DFT-r2SCAN run on Pd2AuTl (I4/mmm) finished: D_calc = 14.76 g/cm^3, cohesive energy of the solid = 3.64 eV/atom, density of states at the Fermi level = 0.266 per eV per atom
DFT-r2SCAN run on NiBi2 (C2/m) finished: charge-current spin polarization Pj (majority spin positive) = 0.0 %, ħω_p (minimum over directions) = 3.39 eV, maximum plasma frequency over all directions = 4.78 eV, ρ0λ = 17.7 10⁻¹⁶ Ω m², resistivity times electron mean free path along the axis where the product is smallest = 13.0 10⁻¹⁶ Ω m², resistivity scaling figure of merit ρ0 × λ (worst axis) = 25.8 10⁻¹⁶ Ω m²
DFT-r2SCAN run on chalcopyrite silver indium ditelluride finished: magnetization M = 0.00 μB/atom
r²SCAN+U run on Li5MgOF5 (C2/m), no spin finished: volume = 8.4 Å³/atom
r²SCAN+rVV10 run on CsCu3NiTe3 (Pmm2) finished: volume = 24.0 Å³/atom
DFT-r2SCAN run on Tl2TaMoS4 (P-6m2) finished: minimum plasma energy over polarizations = 0.11 eV, total solar absorptance of a smooth, flat surface = 54 %, plasmonic figure of merit −ε′/ε″ at 633 nm = 0.00, reflectance R at λ = 633 nm = 32 %, visible light transmission (VLT) at 10 nm film thickness = 42 %
DFT-r2SCAN run on ZrSn2 (Fddd) finished: E_form = -0.43 eV/atom
DFT-r2SCAN run on LiCdSb (F-43m) finished: D_calc = 5.49 g/cm^3, formation energy with respect to competing phases = 81 meV/atom, cohesive energy of the solid = 2.13 eV/atom
r²SCAN+rVV10 run on GePBr7 (R3m) finished: E_form = -0.50 eV/atom
DFT-r2SCAN run on Co3NiN (Pm-3m) finished: E_form = 0.08 eV/atom
a learned potential, quasi-harmonic to first order, on a structure that the potential relaxed and DFT didn't run on DyRhBi (P-62m) finished: coefficient of linear thermal expansion parallel to c at 300 K (machine learning force field) = 10.1 ppm/°C
DFT-r2SCAN run on CsSm2CuSe4 (Cmcm) (remark: 4f moments left out) finished: magnetization M = 0.00 μB/atom